Relaxed structures from a DFT study of the reaction N-H* + Cu(hfac)2 → N-Cu(hfac)* + Hhfac (first ligand exchange) on β-Si3N4(0001) with 6.0 NH2 and 6.0 NH per nm²

They can include metastable forms and reference structures, such as a clean host or a free molecule. Learned potentials proposed many of the starting structures, and made any amorphous part.

A slab (C10CuF12H47N69O4Si45, net moment 1 μB), relaxed in r2SCAN+rVV10 with the first 60 atoms held:
188
Lattice="13.1581 0 0 -6.5791 11.3953 0 0 0 27.5" pbc="T T F"
H 10.907 0.976 6
H 6.859 1.361 6
H 1.971 1.461 6
H 4.328 4.775 6
H 0.28 5.159 6
H 8.55 5.26 6
H -2.251 8.573 6
H 6.859 8.958 6
H 1.971 9.058 6
H 4.546 1.866 6.36
H -0.657 2.727 6.36
H 9.269 3.005 6.359
H -2.033 5.664 6.36
H 5.922 6.525 6.36
H 2.689 6.803 6.359
H 4.546 9.463 6.36
H -0.657 10.323 6.36
H -3.89 10.602 6.359
N 8.772 0 7.197
Si 10.487 0.212 7.197
Si 7.731 1.379 7.197
Si 1.52 2.207 7.197
N -0.203 2.392 7.197
N 4.609 2.426 7.197
N 8.752 2.779 7.197
N 2.193 3.798 7.197
Si 3.908 4.011 7.197
Si 1.152 5.177 7.197
Si 8.099 6.006 7.197
N -1.97 6.225 7.197
N 6.376 6.191 7.197
N 2.173 6.577 7.197
N -4.386 7.597 7.197
Si -2.672 7.809 7.197
Si 7.731 8.975 7.197
Si 1.52 9.804 7.197
N -0.203 9.989 7.197
N 4.609 10.023 7.197
N -4.406 10.375 7.197
N 4.386 0 8.649
N 10.985 1.02 8.649
N 1.97 1.372 8.649
N 6.783 1.406 8.649
Si 5.059 1.591 8.649
Si -1.152 2.42 8.649
Si 9.251 3.586 8.649
N -2.193 3.799 8.649
N 4.406 4.818 8.649
N 0.203 5.205 8.649
N 8.549 5.171 8.649
Si -1.52 5.389 8.649
Si 5.427 6.218 8.649
Si 2.672 7.384 8.649
N 4.386 7.597 8.649
N -2.173 8.617 8.649
N 1.97 8.969 8.649
N 6.782 9.003 8.649
Si 5.059 9.188 8.649
Si -1.152 10.017 8.649
Si -3.908 11.183 8.649
Si 10.492 0.199 10.096
Si 7.737 1.387 10.101
Si 1.506 2.206 10.102
N -0.221 2.39 10.098
N 4.617 2.412 10.094
N 8.764 2.787 10.099
N 2.192 3.796 10.127
Si 3.913 3.998 10.101
Si 1.161 5.188 10.101
Si 8.086 6.009 10.101
N -1.961 6.213 10.094
N 6.36 6.19 10.095
N 2.181 6.59 10.094
N -4.386 7.599 10.126
Si -2.665 7.799 10.102
Si 7.739 8.988 10.1
Si 1.504 9.803 10.102
N -0.22 9.99 10.096
N 4.621 10.011 10.098
N -4.399 10.39 10.095
N 2.195 11.393 10.127
N 10.99 1.004 11.559
N 1.941 1.373 11.558
N 6.794 1.408 11.551
Si 5.074 1.586 11.557
Si -1.163 2.415 11.558
Si 9.248 3.608 11.553
N -2.191 3.803 11.649
N 4.405 4.801 11.554
N 0.217 5.214 11.554
N 8.54 5.182 11.553
Si -1.5 5.391 11.554
Si 5.414 6.202 11.556
Si 2.666 7.4 11.556
N -2.168 8.599 11.556
N 1.952 8.973 11.555
N 6.797 9.015 11.555
Si 5.081 9.179 11.557
Si -1.166 10.006 11.559
Si -3.916 11.198 11.561
N 4.381 0 11.65
N 4.387 7.597 11.65
N 4.564 2.456 12.934
N 8.744 2.723 12.926
N 6.422 6.204 12.934
N -2.005 6.254 12.938
N 2.175 6.523 12.936
N -0.164 10.01 12.942
N -4.413 10.32 12.943
Si 10.442 0.202 12.983
Si 7.709 1.366 13.023
Si 1.536 2.208 13.023
N -0.174 2.418 12.961
Si 3.894 4.025 13.021
Si 1.145 5.165 13.019
Si 8.115 6.009 13.018
Si -2.672 7.826 13.025
Si 7.73 8.947 13.015
Si 1.526 9.792 13.026
N 4.566 10.046 12.951
N 2.186 3.798 13.172
N -4.375 7.592 13.171
N 2.179 11.394 13.159
H 4.162 1.824 13.627
H -0.468 3.16 13.601
H -2.381 5.616 13.635
H 2.933 6.474 13.618
H 6.077 6.864 13.63
H 4.099 9.403 13.597
H -3.66 10.283 13.63
H -0.511 10.666 13.64
H 9.197 3.047 13.771
N 6.73 1.313 14.429
H 11.988 1.269 14.381
N 2.104 1.379 14.418
N 4.319 4.93 14.425
N 0.141 5.079 14.423
N 8.65 5.183 14.437
N -2.247 8.723 14.433
N 6.724 8.838 14.415
N 2.123 8.976 14.416
N 11.024 0.944 14.51
H 1.848 8.014 14.546
H 1.801 0.427 14.555
H 6.061 2.05 14.592
H 5.29 5.142 14.598
H -0.502 5.838 14.591
H -1.277 8.926 14.617
H 6.064 9.585 14.568
H 8.142 4.366 14.744
H 10.478 1.739 14.845
H 8.833 5.778 15.232
H 7.215 1.041 15.27
H 2.05 1.903 15.28
H 3.843 4.669 15.276
H 0.628 4.821 15.271
H -2.742 8.48 15.28
H 7.211 8.586 15.263
H 2.048 9.507 15.276
Cu 4.324 11.128 16.037
O 9.667 2.698 16.339
O 2.398 11.262 16.334
F -4.072 10.551 16.538
O 6.195 11.374 16.518
F -0.018 10.112 16.889
F 4.879 6.63 16.966
O 4.223 9.452 16.97
C 8.273 0.289 17.305
C 8.859 2.68 17.263
F 7.282 4.458 17.285
C 6.846 10.597 17.268
F 1.843 0.959 17.547
C -4.856 11.027 17.524
F 9.356 4.995 17.608
C 5.164 8.881 17.57
C 8.178 1.564 17.821
C 6.443 9.382 17.813
C 8.442 4.053 17.854
C 0.768 10.596 17.872
C 4.831 7.451 18.029
H 7.135 8.812 18.412
F 1.487 9.571 18.352
H 7.494 1.736 18.639
F 3.607 7.385 18.55
F -4.387 10.546 18.681
F 5.702 6.995 18.94
F -0.035 11.028 18.854
F 8.24 4.01 19.18

A slab (C10CuF12H47N69O4Si45, net moment 1 μB), relaxed in r2SCAN+rVV10 with the first 60 atoms held:
188
Lattice="13.1581 0 0 -6.5791 11.3953 0 0 0 27.5" pbc="T T F"
H 10.907 0.976 6
H 6.859 1.361 6
H 1.971 1.461 6
H 4.328 4.775 6
H 0.28 5.159 6
H 8.55 5.26 6
H -2.251 8.573 6
H 6.859 8.958 6
H 1.971 9.058 6
H 4.546 1.866 6.36
H -0.657 2.727 6.36
H 9.269 3.005 6.359
H -2.033 5.664 6.36
H 5.922 6.525 6.36
H 2.689 6.803 6.359
H 4.546 9.463 6.36
H -0.657 10.323 6.36
H -3.89 10.602 6.359
N 8.772 0 7.197
Si 10.487 0.212 7.197
Si 7.731 1.379 7.197
Si 1.52 2.207 7.197
N -0.203 2.392 7.197
N 4.609 2.426 7.197
N 8.752 2.779 7.197
N 2.193 3.798 7.197
Si 3.908 4.011 7.197
Si 1.152 5.177 7.197
Si 8.099 6.006 7.197
N -1.97 6.225 7.197
N 6.376 6.191 7.197
N 2.173 6.577 7.197
N -4.386 7.597 7.197
Si -2.672 7.809 7.197
Si 7.731 8.975 7.197
Si 1.52 9.804 7.197
N -0.203 9.989 7.197
N 4.609 10.023 7.197
N -4.406 10.375 7.197
N 4.386 0 8.649
N 10.985 1.02 8.649
N 1.97 1.372 8.649
N 6.783 1.406 8.649
Si 5.059 1.591 8.649
Si -1.152 2.42 8.649
Si 9.251 3.586 8.649
N -2.193 3.799 8.649
N 4.406 4.818 8.649
N 0.203 5.205 8.649
N 8.549 5.171 8.649
Si -1.52 5.389 8.649
Si 5.427 6.218 8.649
Si 2.672 7.384 8.649
N 4.386 7.597 8.649
N -2.173 8.617 8.649
N 1.97 8.969 8.649
N 6.782 9.003 8.649
Si 5.059 9.188 8.649
Si -1.152 10.017 8.649
Si -3.908 11.183 8.649
Si 10.492 0.199 10.097
Si 7.736 1.385 10.099
Si 1.507 2.207 10.102
N -0.22 2.39 10.095
N 4.617 2.412 10.094
N 8.764 2.787 10.098
N 2.193 3.797 10.127
Si 3.914 3.998 10.102
Si 1.162 5.189 10.1
Si 8.086 6.009 10.103
N -1.962 6.214 10.093
N 6.36 6.189 10.096
N 2.182 6.591 10.095
N -4.386 7.599 10.128
Si -2.666 7.8 10.102
Si 7.738 8.988 10.1
Si 1.504 9.803 10.102
N -0.221 9.988 10.096
N 4.621 10.012 10.099
N -4.399 10.39 10.095
N 2.194 11.393 10.124
N 6.792 1.402 11.547
Si 9.252 3.607 11.549
N 10.985 1.007 11.556
N 1.944 1.374 11.556
Si 5.074 1.586 11.557
Si -1.163 2.413 11.555
N -2.188 3.804 11.643
N 4.407 4.803 11.555
N 0.219 5.215 11.553
N 8.543 5.183 11.559
Si -1.498 5.39 11.551
Si 5.413 6.205 11.557
Si 2.666 7.403 11.557
N -2.169 8.597 11.557
N 1.952 8.976 11.555
N 6.797 9.013 11.555
Si 5.079 9.184 11.561
Si -1.165 10.005 11.56
Si -3.916 11.197 11.56
N 4.381 -0.001 11.651
N 4.387 7.6 11.654
N -0.167 2.423 12.95
N 4.565 2.458 12.935
N 8.742 2.729 12.921
N 6.419 6.204 12.939
N -2.006 6.254 12.935
N 2.171 6.526 12.936
N -0.162 10.008 12.942
N -4.412 10.318 12.941
Si 10.447 0.21 12.994
Si 7.712 1.37 13.016
Si 1.539 2.209 13.02
Si 3.894 4.028 13.022
Si 1.145 5.165 13.018
Si 8.112 6.011 13.02
Si -2.672 7.826 13.027
Si 7.727 8.949 13.017
Si 1.53 9.795 13.028
N 4.572 10.055 12.953
N 8.758 0.004 13.161
N 2.188 3.799 13.172
N -4.376 7.59 13.178
H 4.156 1.827 13.625
H -0.469 3.151 13.601
H 2.922 6.486 13.624
H 6.081 6.88 13.625
H 4.125 9.419 13.618
H -3.663 10.289 13.631
H -0.516 10.657 13.642
H -2.323 5.614 13.657
H 9.031 3.192 13.774
H 12.001 1.247 14.367
N 6.741 1.34 14.426
N 2.105 1.379 14.416
N 4.314 4.933 14.428
N 0.144 5.085 14.427
N -2.241 8.714 14.435
N 6.72 8.843 14.413
N 2.124 8.978 14.415
H 1.793 0.429 14.547
N 11.02 0.978 14.496
N 8.599 5.159 14.464
H 6.051 2.052 14.6
H 5.278 5.176 14.593
H -0.462 5.87 14.615
H 1.839 8.022 14.563
H -1.272 8.92 14.623
H 6.062 9.591 14.577
H 10.531 1.852 14.675
H 7.94 4.475 14.816
H 8.851 5.775 15.226
H 7.184 0.99 15.258
H 2.031 1.9 15.279
H 3.844 4.668 15.282
H 0.634 4.803 15.266
H -2.754 8.511 15.28
H 7.203 8.579 15.26
H 2.107 9.514 15.273
Cu 4.335 11.343 16.258
O 12.837 0.035 16.546
F -4.011 10.51 16.49
O 2.393 11.211 16.46
F -0.097 10.396 16.585
O 4.278 9.484 16.896
F 5.778 6.603 16.964
C 6.908 10.601 17.236
O 10.768 1.835 17.315
C 8.276 0.366 17.361
C 5.23 8.863 17.413
F 1.957 0.916 17.536
F 3.716 7.025 17.479
C -4.782 10.99 17.49
F 9.605 4.534 17.676
C 4.972 7.376 17.724
C 6.505 9.356 17.706
C 0.396 10.997 17.676
C 9.765 2.198 17.95
C 8.541 1.516 18.086
F 6.017 0.394 18.176
H 7.205 8.737 18.246
C 9.877 3.59 18.606
F 0.656 10.041 18.584
F -4.317 10.473 18.635
H 7.79 1.897 18.76
F 5.25 7.1 19.008
F -2.054 3.817 19.069
F 9.011 3.764 19.616

A slab (C10CuF12H47N69O4Si45, net moment 1 μB), relaxed in r2SCAN+rVV10 with the first 60 atoms held:
188
Lattice="13.1581 0 0 -6.5791 11.3953 0 0 0 27.5" pbc="T T F"
H 10.907 0.976 6
H 6.859 1.361 6
H 1.971 1.461 6
H 4.328 4.775 6
H 0.28 5.159 6
H 8.55 5.26 6
H -2.251 8.573 6
H 6.859 8.958 6
H 1.971 9.058 6
H 4.546 1.866 6.36
H -0.657 2.727 6.36
H 9.269 3.005 6.359
H -2.033 5.664 6.36
H 5.922 6.525 6.36
H 2.689 6.803 6.359
H 4.546 9.463 6.36
H -0.657 10.323 6.36
H -3.89 10.602 6.359
N 8.772 0 7.197
Si 10.487 0.212 7.197
Si 7.731 1.379 7.197
Si 1.52 2.207 7.197
N -0.203 2.392 7.197
N 4.609 2.426 7.197
N 8.752 2.779 7.197
N 2.193 3.798 7.197
Si 3.908 4.011 7.197
Si 1.152 5.177 7.197
Si 8.099 6.006 7.197
N -1.97 6.225 7.197
N 6.376 6.191 7.197
N 2.173 6.577 7.197
N -4.386 7.597 7.197
Si -2.672 7.809 7.197
Si 7.731 8.975 7.197
Si 1.52 9.804 7.197
N -0.203 9.989 7.197
N 4.609 10.023 7.197
N -4.406 10.375 7.197
N 4.386 0 8.649
N 10.985 1.02 8.649
N 1.97 1.372 8.649
N 6.783 1.406 8.649
Si 5.059 1.591 8.649
Si -1.152 2.42 8.649
Si 9.251 3.586 8.649
N -2.193 3.799 8.649
N 4.406 4.818 8.649
N 0.203 5.205 8.649
N 8.549 5.171 8.649
Si -1.52 5.389 8.649
Si 5.427 6.218 8.649
Si 2.672 7.384 8.649
N 4.386 7.597 8.649
N -2.173 8.617 8.649
N 1.97 8.969 8.649
N 6.782 9.003 8.649
Si 5.059 9.188 8.649
Si -1.152 10.017 8.649
Si -3.908 11.183 8.649
N 8.77 0.001 10.123
Si 10.49 0.205 10.102
Si 7.74 1.393 10.098
Si 1.506 2.207 10.102
N -0.219 2.39 10.094
N 4.617 2.411 10.095
N 8.761 2.794 10.095
N 2.193 3.797 10.127
Si 3.913 3.996 10.1
Si 1.159 5.187 10.1
Si 8.088 6.006 10.103
N -1.96 6.212 10.095
N 6.362 6.188 10.095
N 2.18 6.591 10.093
N -4.384 7.596 10.128
Si -2.663 7.797 10.104
Si 7.74 8.984 10.102
Si 1.506 9.807 10.096
N -0.22 9.986 10.099
N 4.613 10.009 10.1
N -4.398 10.388 10.096
N 6.797 1.419 11.549
N 1.961 8.978 11.549
N 10.974 1.013 11.554
N 1.954 1.375 11.555
Si 5.077 1.586 11.556
Si -1.165 2.407 11.555
Si 9.252 3.605 11.557
N -2.189 3.801 11.648
N 4.408 4.798 11.554
N 0.218 5.218 11.553
N 8.531 5.175 11.557
Si -1.501 5.388 11.558
Si 5.417 6.199 11.554
Si 2.668 7.398 11.551
N 4.387 7.589 11.648
N -2.169 8.598 11.562
N 6.798 9.001 11.559
Si 5.078 9.176 11.553
Si -1.162 10 11.565
Si -3.909 11.199 11.556
N -2.189 11.392 11.655
N -0.16 2.406 12.938
N 4.566 2.452 12.937
N 8.76 2.73 12.938
N 6.422 6.206 12.939
N -2.005 6.255 12.94
N 2.175 6.518 12.936
N 4.576 10.056 12.927
N -4.41 10.329 12.94
Si 10.492 0.232 13.029
Si 7.73 1.371 13.006
Si 1.537 2.202 13.022
Si 3.893 4.019 13.015
Si 1.139 5.154 13.019
Si 8.12 6 13.026
Si -2.678 7.822 13.031
Si 7.735 8.959 13.017
Si 1.541 9.833 12.998
N -0.152 10.004 12.954
N 8.784 0.009 13.161
N 2.19 3.794 13.171
N 8.77 7.591 13.177
H 4.154 1.82 13.624
H 9.503 2.696 13.635
H -0.508 3.073 13.625
H -2.395 5.621 13.637
H 2.944 6.433 13.602
H -3.652 10.279 13.622
H -0.497 10.666 13.649
H 6.032 6.808 13.658
H 4.844 9.583 13.781
N 6.724 1.312 14.408
N 2.112 1.39 14.429
N 4.318 4.928 14.426
N 0.16 5.079 14.429
N 8.676 5.18 14.434
H 1.583 7.998 14.362
N -2.269 8.724 14.436
N 10.937 1.077 14.457
H 6.071 2.078 14.513
H 2.977 8.793 14.454
N 1.969 8.94 14.458
N 6.754 8.958 14.459
H 1.843 0.433 14.597
H 11.909 1.314 14.591
H 8.376 4.231 14.599
H 5.299 5.077 14.616
H -0.502 5.804 14.654
H -1.311 8.951 14.652
H 6.484 9.865 14.82
H 0.579 4.667 15.248
H 7.169 8.43 15.215
H 10.516 0.722 15.307
H 7.267 1.201 15.252
H 2.134 1.932 15.281
H 3.827 4.645 15.263
H 8.693 5.719 15.288
H -2.78 8.488 15.274
Cu 1.739 9.503 16.536
F 5.851 6.629 16.56
O -0.077 10.21 16.632
F 9.136 2.973 16.738
F -2.63 10.726 16.673
F 4.405 1.433 16.92
O 3.561 8.856 16.883
O 2.498 11.289 16.856
O 0.94 7.78 17.092
C -0.37 11.295 17.183
C 4.703 0.19 17.345
C 3.845 7.698 17.273
C 8.44 0.823 17.414
C 1.598 6.773 17.436
F 1.287 4.404 17.462
F -0.496 5.637 17.459
C 2.985 6.631 17.522
C 5.346 7.437 17.518
F 6.052 8.564 17.513
C 7.073 0.887 17.666
C 9.273 2.078 17.737
F 10.566 1.793 17.859
C 0.756 5.568 17.898
H 3.398 5.694 17.866
H 6.661 1.764 18.141
F 4.364 0.122 18.646
F 5.544 6.823 18.695
F 8.86 2.67 18.867
F 0.729 5.514 19.239

A slab (C10CuF12H47N69O4Si45, net moment 1 μB), relaxed in r2SCAN+rVV10 with the first 60 atoms held:
188
Lattice="13.1581 0 0 -6.5791 11.3953 0 0 0 27.5" pbc="T T F"
H 10.907 0.976 6
H 6.859 1.361 6
H 1.971 1.461 6
H 4.328 4.775 6
H 0.28 5.159 6
H 8.55 5.26 6
H -2.251 8.573 6
H 6.859 8.958 6
H 1.971 9.058 6
H 4.546 1.866 6.36
H -0.657 2.727 6.36
H 9.268 3.005 6.359
H -2.033 5.664 6.36
H 5.922 6.525 6.36
H 2.69 6.803 6.359
H 4.546 9.463 6.36
H -0.657 10.323 6.36
H -3.89 10.602 6.359
N 8.772 0 7.197
Si 10.487 0.212 7.197
Si 7.731 1.378 7.197
Si 1.52 2.207 7.197
N -0.203 2.392 7.197
N 4.609 2.426 7.197
N 8.752 2.779 7.197
N 2.193 3.798 7.197
Si 3.908 4.011 7.197
Si 1.152 5.177 7.197
Si 8.099 6.006 7.197
N -1.97 6.225 7.197
N 6.376 6.19 7.197
N 2.173 6.577 7.197
N -4.386 7.597 7.197
Si -2.672 7.809 7.197
Si 7.731 8.975 7.197
Si 1.52 9.804 7.197
N -0.203 9.989 7.197
N 4.609 10.023 7.197
N -4.406 10.375 7.197
N 4.386 0 8.649
N 10.985 1.02 8.649
N 1.97 1.372 8.649
N 6.782 1.406 8.649
Si 5.059 1.591 8.649
Si -1.152 2.42 8.649
Si 9.251 3.586 8.649
N -2.193 3.798 8.649
N 4.406 4.818 8.649
N 0.203 5.205 8.649
N 8.549 5.171 8.649
Si -1.52 5.39 8.649
Si 5.427 6.218 8.649
Si 2.672 7.384 8.649
N 4.386 7.597 8.649
N -2.173 8.617 8.649
N 1.97 8.969 8.649
N 6.782 9.003 8.649
Si 5.059 9.188 8.649
Si -1.152 10.017 8.649
Si -3.908 11.183 8.649
N 8.77 0.002 10.129
Si 10.491 0.205 10.103
Si 7.737 1.393 10.102
Si 1.506 2.207 10.103
N -0.219 2.389 10.094
N 4.618 2.412 10.097
N 8.759 2.793 10.094
N 2.193 3.798 10.128
Si 3.913 3.997 10.102
Si 1.158 5.187 10.103
Si 8.087 6.006 10.103
N -1.961 6.212 10.094
N 6.361 6.19 10.094
N 2.181 6.59 10.093
N -4.384 7.596 10.127
Si -2.664 7.796 10.102
Si 7.74 8.985 10.1
Si 1.505 9.809 10.092
N -0.219 9.988 10.099
N 4.612 10.01 10.101
N -4.398 10.39 10.096
N 1.963 8.976 11.545
N 10.977 1.012 11.555
N 1.955 1.379 11.558
N 6.796 1.417 11.558
Si 5.075 1.588 11.561
Si -1.163 2.409 11.556
Si 9.25 3.603 11.556
N -2.191 3.8 11.643
N 4.409 4.8 11.555
N 0.218 5.223 11.556
N 8.53 5.173 11.555
Si -1.502 5.385 11.555
Si 5.419 6.201 11.555
Si 2.672 7.395 11.551
N -2.167 8.596 11.556
N 6.796 9.004 11.553
Si 5.078 9.181 11.557
Si -1.166 10.001 11.563
Si -3.912 11.201 11.559
N 4.389 7.593 11.652
N -2.191 11.394 11.657
N -0.155 2.424 12.934
N 4.568 2.456 12.943
N 8.758 2.73 12.938
N -2.012 6.248 12.935
N 6.424 6.207 12.938
N 2.179 6.528 12.939
N 4.567 10.061 12.932
N -4.411 10.324 12.939
Si 10.49 0.243 13.034
Si 7.724 1.376 13.02
Si 1.539 2.213 13.024
Si 3.898 4.027 13.023
Si 1.14 5.164 13.025
Si 8.119 5.997 13.025
Si -2.679 7.817 13.02
Si 7.734 8.951 13.008
Si 1.536 9.836 12.976
N -0.154 10.003 12.952
N 8.779 0.007 13.178
N 2.194 3.806 13.176
N 8.771 7.587 13.168
H 4.15 1.826 13.628
H 9.506 2.69 13.631
H -0.499 3.092 13.624
H -2.416 5.616 13.625
H 2.946 6.438 13.607
H 6.047 6.829 13.648
H -3.659 10.279 13.627
H -0.497 10.666 13.648
H 4.738 9.562 13.795
N 10.927 1.132 14.436
N 6.733 1.302 14.431
N 2.107 1.394 14.429
N 4.327 4.939 14.43
N 0.151 5.103 14.435
N 8.679 5.18 14.435
H 2.894 8.588 14.437
N -2.271 8.712 14.425
N 6.744 8.931 14.44
H 11.904 1.361 14.549
H 1.366 8.095 14.537
N 1.939 8.935 14.465
H 1.819 0.441 14.591
H 6.066 2.051 14.557
H 8.382 4.232 14.611
H 5.309 5.087 14.611
H -0.529 5.836 14.575
H -1.314 8.929 14.654
H 6.424 9.845 14.734
H 7.231 8.507 15.22
H 10.544 0.773 15.302
H 7.274 1.16 15.273
H 2.087 1.934 15.283
H 3.839 4.661 15.271
H 0.644 4.896 15.293
H 8.71 5.725 15.284
H -2.786 8.454 15.253
Cu 1.918 9.984 16.162
O 3.892 9.974 16.291
O -0.027 9.996 16.405
F -2.834 11.003 16.371
F 6.277 10.911 16.699
C 4.571 9.278 17.096
O 8.695 0.246 17.153
F 2.415 5.242 17.162
O 1.944 8.004 17.176
C -0.628 10.763 17.199
F 8.392 3.081 17.338
F -2.358 9.145 17.392
C -2.13 10.463 17.378
C 5.909 9.92 17.519
C 2.98 7.492 17.624
F 6.917 9.026 17.562
C 4.267 8.061 17.689
C 7.779 0.856 17.762
C 6.449 0.474 17.889
C 2.796 6.061 18.172
C 8.229 2.202 18.349
H 5.037 7.558 18.254
H 5.784 1.06 18.501
F -2.609 10.969 18.523
F 3.913 5.538 18.701
F 5.785 10.44 18.749
F 9.393 2.088 18.986
F 1.84 6.021 19.102
F 7.333 2.72 19.197

A slab (H45N69Si45), relaxed in r2SCAN+rVV10 with the first 60 atoms held:
159
Lattice="13.1581 0 0 -6.5791 11.3953 0 0 0 27.5" pbc="T T F"
H 10.907 0.976 6
H 6.859 1.361 6
H 1.971 1.461 6
H 4.328 4.775 6
H 0.28 5.159 6
H 8.55 5.26 6
H -2.251 8.573 6
H 6.859 8.958 6
H 1.971 9.058 6
H 4.546 1.866 6.36
H -0.657 2.727 6.36
H 9.268 3.005 6.359
H -2.033 5.664 6.36
H 5.922 6.525 6.36
H 2.69 6.803 6.359
H 4.546 9.463 6.36
H -0.657 10.323 6.36
H -3.89 10.602 6.359
N 8.772 0 7.197
Si 10.487 0.212 7.197
Si 7.731 1.378 7.197
Si 1.52 2.207 7.197
N -0.203 2.392 7.197
N 4.609 2.426 7.197
N 8.752 2.779 7.197
N 2.193 3.798 7.197
Si 3.908 4.011 7.197
Si 1.152 5.177 7.197
Si 8.099 6.006 7.197
N -1.97 6.225 7.197
N 6.376 6.19 7.197
N 2.173 6.577 7.197
N -4.386 7.597 7.197
Si -2.672 7.809 7.197
Si 7.731 8.975 7.197
Si 1.52 9.804 7.197
N -0.203 9.989 7.197
N 4.609 10.023 7.197
N -4.406 10.375 7.197
N 4.386 0 8.649
N 10.985 1.02 8.649
N 1.97 1.372 8.649
N 6.782 1.406 8.649
Si 5.059 1.591 8.649
Si -1.152 2.42 8.649
Si 9.251 3.586 8.649
N -2.193 3.798 8.649
N 4.406 4.818 8.649
N 0.203 5.205 8.649
N 8.549 5.171 8.649
Si -1.52 5.39 8.649
Si 5.427 6.218 8.649
Si 2.672 7.384 8.649
N 4.386 7.597 8.649
N -2.173 8.617 8.649
N 1.97 8.969 8.649
N 6.782 9.003 8.649
Si 5.059 9.188 8.649
Si -1.152 10.017 8.649
Si -3.908 11.183 8.649
N 8.772 0 10.131
Si 10.493 0.2 10.102
Si 7.738 1.39 10.102
Si 1.506 2.208 10.102
N -0.219 2.391 10.095
N 4.617 2.413 10.095
N 8.759 2.792 10.095
N 2.193 3.798 10.132
Si 3.914 3.999 10.102
Si 1.159 5.189 10.102
Si 8.085 6.006 10.102
N -1.962 6.212 10.095
N 6.36 6.19 10.095
N 2.181 6.59 10.095
N -4.386 7.597 10.131
Si -2.665 7.798 10.102
Si 7.738 8.987 10.102
Si 1.506 9.805 10.102
N -0.219 9.989 10.095
N 4.618 10.01 10.095
N -4.399 10.389 10.095
N 4.386 0 11.649
N 10.99 1.002 11.557
N 1.952 1.377 11.557
N 6.795 1.42 11.557
Si 5.075 1.587 11.557
Si -1.164 2.408 11.557
Si 9.246 3.602 11.556
N -2.194 3.798 11.649
N 4.411 4.801 11.556
N 0.215 5.218 11.556
N 8.531 5.175 11.556
Si -1.504 5.385 11.556
Si 5.416 6.207 11.556
Si 2.667 7.4 11.556
N 4.386 7.597 11.649
N -2.168 8.599 11.557
N 1.952 8.973 11.556
N 6.795 9.016 11.557
Si 5.075 9.184 11.556
Si -1.163 10.005 11.557
Si -3.912 11.199 11.557
N -0.157 2.421 12.938
N 4.561 2.452 12.938
N 8.753 2.725 12.939
N -2.018 6.25 12.938
N 6.421 6.219 12.938
N 2.176 6.522 12.937
N -0.157 10.017 12.939
N 4.562 10.049 12.938
N -4.404 10.321 12.938
Si 10.476 0.226 13.02
Si 7.723 1.363 13.019
Si 1.537 2.209 13.019
Si 3.897 4.025 13.019
Si 1.144 5.162 13.018
Si 8.116 6.007 13.019
Si -2.682 7.823 13.02
Si 7.724 8.959 13.019
Si 1.537 9.806 13.019
N 8.772 0 13.184
N 2.193 3.799 13.185
N -4.386 7.597 13.184
H 4.143 1.819 13.62
H 9.511 2.679 13.619
H -0.495 3.101 13.62
H -2.433 5.617 13.621
H 2.934 6.475 13.618
H 6.082 6.896 13.62
H 4.145 9.416 13.62
H -3.648 10.276 13.62
H -0.496 10.696 13.62
N 10.917 1.128 14.427
N 6.722 1.293 14.427
N 2.098 1.376 14.426
N 4.339 4.927 14.427
N 0.141 5.093 14.426
N 8.677 5.175 14.428
N -2.241 8.726 14.427
N 6.722 8.89 14.427
N 2.101 8.972 14.425
H 1.788 0.424 14.557
H 11.897 1.334 14.56
H 6.054 2.038 14.561
H 8.366 4.223 14.561
H 5.319 5.133 14.557
H -0.525 5.84 14.554
H 1.79 8.02 14.555
H -1.262 8.933 14.558
H 6.054 9.636 14.559
H 10.482 0.817 15.284
H 7.215 1.078 15.282
H 2.032 1.909 15.282
H 3.911 4.601 15.283
H 0.65 4.902 15.278
H 8.61 5.71 15.282
H -2.667 8.397 15.283
H 7.217 8.679 15.282
H 2.036 9.504 15.281
